Within rev-vdW-DF2, monoclinic PbSi2S in Cm, No. 8 is found to have an electronic density of states near the Fermi level (within about 0.4 eV) of 0.280 states/eV per atom. CoCuAl in Pmmm was studied in EAM (force field), where its lowest optical-branch frequency at the BZ center (negative for an imaginary mode) equals -74.67 cm^-1. Within HSE06@PBE, monoclinic Al3GaIn2N6 in Cm, No. 8 is found to have a computed bandgap energy of 2.83 eV. Within PW91, monoclinic Y4AsO4Cl in P2/m, No. 10 (-0.5% uniaxial strain along [010]) is found to have a computed smallest valence-to-conduction band gap at the same k-point of 1.256 eV. Ag3SnP7 in P21/m (+3% biaxial strain in the (001) plane, other dimensions held) was studied in HSE06@PBE, where its computed smallest valence-to-conduction band gap at the same k-point equals 1.357 eV. Within revPBE, monoclinic Y2Si2O7 (YDS) in P21/m, No. 11 (-1% uniaxial strain along [100]) (remark: doubtful) is found to have a directional harmonic mean hole mass ⟨1/mh*⟩⁻¹ of 4.333 mₑ. Within LAK, a sheet of Sn4ZrHfS12 (+2% uniaxial strain along a shortest lattice vector) is found to have an electron affinity χ of 5.51 eV. Within SevenNet-l3i5 (machine-learned potential), orthorhombic CoPtGeSi in Pmc21, No. 26 (-3% uniaxial strain along [100]) is found to have an E(ε) − E(0) of 2.234 meV per atom and a σ (uniaxial, tension positive) of -1.593 GPa.